{"compound": "hydroxylated monoclinic HfO2(-111), with 2.3 terminal OH and 2.3 bridging OH per nm²", "system": "surface Hf atom (bonded to 6 O, and to O of the adsorbate; 1.8 Å below the adsorbate-free surface's top heavy atom) beside intact adsorbed CF3COOH, coverage 0.76 per nm²", "method": "r²SCAN+rVV10", "remark": "at best metastable, as a reacted form is lower; a bond of the surface opens", "minimum Hf–O bond length [angstrom]": 2.05, "largest bonded Hf–O distance [angstrom]": 2.26, "bond length between surface Hf and adsorbate O [angstrom]": 2.34}
{"compound": "hydroxylated α-cristobalite SiO2(101) (single silanols, 4.9 OH/nm²)", "system": "Hf atom (in C6H20HfN3O3Zr; bonded to 3 O, and to 2 O of the surface) of the adsorbed product of the step Hf-O-H* + Zr(NMe2)4 → Hf-O-Zr(NMe2)3* + HNMe2 (earlier: HfCl4 binds at O-H and loses Cl as HCl, then H2O replaces the grafted group's Cl with OH, releasing HCl (three times)), 0.61 nm⁻² coverage", "method": "r²SCAN+rVV10", "remark": "the product may have lower forms", "minimum Hf–O bond length [angstrom]": 1.92, "largest bonded Hf–O distance [angstrom]": 2.02, "minimum Hf–O bond distance to the substrate [angstrom]": 1.96, "d_max(Hf–O) to the surface [angstrom]": 2.30, "height h above the top non-H atom of the adsorbate-free slab [angstrom]": 1.2}